Compound	Symmetry	Case	Method	Result
NaNbTe2	P63/mmc	-	r2SCAN+rVV10	G 33 GPa; Young's modulus E 82 GPa
CsI2Cl5	P-1	-	r2SCAN+rVV10	total magnetic moment per atom 0.00 μB per atom
Ta$_{4}$MoReN$_{4}$	#65	-	r2SCAN	D$_{calc}$ 15.21 g cm⁻³; ΔE vs. competing phases 62 meV per atom; cohesion energy 7.44 eV/atom; electronic DOS g(E$_{F}$) 0.22 per eV per atom
MgIn$_{3}$ON$_{3}$	#26	-	r2SCAN+rVV10	E$_{f}$ -0.74 eV/atom
VRu	#129	-	r2SCAN	Fermi velocity (RMS average) 4.22 10⁵ m/s
(201)-oriented CaO surface	#65	-	r2SCAN	IP 4.12 eV
AgAlSi2As4	I-42m	-	r2SCAN	volume 22.3 A^3/atom
Cs$_{2}$PbSi	#112	-	r2SCAN	D$_{calc}$ 4.58 g cm⁻³; ΔE vs. competing phases 13 meV per atom; cohesion energy 2.49 eV/atom
ReOs$_{3}$Si$_{4}$	#146	-	r2SCAN	G 81 GPa; Young's modulus E 217 GPa
InNb3Te2I6	P3m1	-	HSE06	calculated band gap 0.81 eV
Cr$_{3}$Tc$_{2}$C$_{4}$	#160	-	r2SCAN	G 236 GPa; Young's modulus E 578 GPa
TiTeO$_{4}$	#33	-	r2SCAN	E$_{f}$ -2.10 eV/atom
TlBiTe$_{2}$	#166	-	r2SCAN+rVV10	minimum optical vibrational frequency 46 cm^-1; highest phonon frequency at Γ with the non-analytical term correction 130 cm^-1
AgAlSi$_{2}$AsP$_{3}$	#1	-	r2SCAN	volume 20.2 A^3/atom
Sc2WOs3	P63/mmc	(11-20) surface	LDA	work function Φ 4.35 eV
Cu2ZnGe5P8	P1	-	r2SCAN+rVV10	volume 19.1 A^3/atom
BaSrOs2Ir2B4	P-4m2	(001) surface	r2SCAN	work function Φ 1.94 eV
ScZr$_{3}$	#221	-	isotropic Eliashberg theory in r2SCAN	T$_{c}$ obtained from the isotropic Eliashberg equations with the r²SCAN functional 14.6 K
V$_{2}$Mo$_{2}$O$_{11}$	#12	-	r2SCAN+U	calculated band gap 0.00 eV
CeNiPb	F-43m	-	r2SCAN	D$_{calc}$ 9.73 g cm⁻³; ΔE vs. competing phases 3 meV per atom; cohesion energy 4.32 eV/atom
(310)-oriented ScZr$_{4}$N$_{4}$ surface	#87	-	r2SCAN	surface energy γ 1.59 J m-2
HgGa$_{2}$SiSb$_{4}$	#121	temperature: 300	Boltzmann equation in PET-MAD, on a structure that the potential relaxed and DFT didn't	off-diagonal share of the lattice thermal conductivity at 300 K in an MLIP-based BTE calculation 1.68 %; proportion of heat-carrying phonon scattering due to 4-phonon interactions at 300 K (Peierls-Boltzmann equation, machine-learning force field) 16.4 %; Λ$_{50}$ at 300 K (phonon BTE, MLIP) 161.6 nm; κ$_{lat}$ (a axis, 300 K, MLIP-BTE) 6.54 W/(m K); bb component of the lattice thermal conductivity tensor at 300 K (BTE with MLIP force constants) 6.54 W/(m K); lattice contribution to the c-axis thermal conductivity at 300 K from Boltzmann transport theory with a machine learning potential (MLP) 5.30 W/(m K)
NaAg$_{3}$Cu$_{12}$O$_{8}$	#166	-	r2SCAN+U	volume 14.2 A^3/atom
ordered NaCuSe$_{0.5}$S$_{0.5}$	#59	-	HSE06	calculated band gap 1.40 eV